- F-transfer step from adsorbed PF2O to the Mo(110) surface, PF2O* → PFO* + F*: optB88-vdW//rev-vdW-DF2 (remark: the same calculation in rev-vdW-DF2 missed its lab check) activation barrier from the adsorbed reactant 0.44 eV
- hexagonal gallium nitride, complex formed by O substituting for N and a vacant Ga site (O_N–Vac_Ga), charge +1, spin 3/2, about Cs symmetry, nucleus: Ga with 4 N at 1.93 to 1.95 Å, 1.94 Å from the atom with the most spin, mean of 2 alike: r2SCAN on HSE06 geometries (remark: a state with opposed spins is lower; the ground state is unsure) quadrupole coupling eQVzz/h of ⁶⁹Ga 11.9 MHz, net spin on the atom (in its Voronoi cell) -0.006 electrons
- ZnInGaO4 (indium gallium zinc oxide) (R3m), vacancy on the Ga sublattice, ordered host, defect charge -3, carrier scattering of phonons omitted, direction-averaged: r2SCAN + T-matrix and Boltzmann transport (remark: this method missed its lab check on dopants that give free carriers; the defect's scattering is probably a little low; the real, disordered material conducts heat much less well; a lower structure may have been missed; this charge state may not be the stable one) threshold defect concentration (lowering the lattice thermal conductivity at 300 K by 10%) 1.9e+19 cm⁻³, threshold defect concentration (lowering the lattice thermal conductivity at 300 K by 50%) 3.2e+20 cm⁻³
- tetragonal SnO2 (P42/mnm) doped with 8.6×10²⁰ cm⁻³ H (1.56% of the O sites), neutral dopants arranged periodically, fixed undoped r2SCAN cell, without spin-orbit interaction: TASK on r2SCAN geometries (remark: not checked against measurements) Fermi level above the conduction band edge (undoped host with as many electrons in jellium) 1.040 eV
- polar orthorhombic (Pca21) ZrO2 with Ce on 6.25% of the cation sites, (001) film at -3% biaxial strain, one quasi-random Zr30Ce2O64 cell, uniform polarization reversal with the polar and spacer layers swapping roles: HSE06 on r2SCAN+rVV10 geometries calculated band gap (at the transition state) 4.21 eV
- Nb7B6C3 (Cmmm), r2SCAN structure, axes a < c < b: r2SCAN+SOC ballistic conductance per area (across the (001) plane) 0.336 ×10¹⁵ S/m², ballistic conductance per area (across the (100) plane) 0.349 ×10¹⁵ S/m², ballistic conductance per area (across the (010) plane) 0.170 ×10¹⁵ S/m², ballistic conductance per area (across the (110) plane) 0.348 ×10¹⁵ S/m², ballistic conductance per area (across the (101) plane) 0.337 ×10¹⁵ S/m², ballistic conductance per area (across the (011) plane) 0.335 ×10¹⁵ S/m²
- gas-phase reaction ZnCl(OiPr) → ZnCl + OiPr: PBE0-D3(BJ) (remark: not checked against measurements) bond dissociation enthalpy at 298 K 332.5 kJ/mol, reaction entropy at 298 K and 1 bar 164 J/(mol K)
- the reaction CH3CHCH* → CH3CCH* + H* on Sc/Si-terminated ScSi(010) (axes c < a < b): RPBE//rev-vdW-DF2 (remark: not checked against measurements; the program warned about an electronic state) reaction energy (each species adsorbed separately) 0.58 eV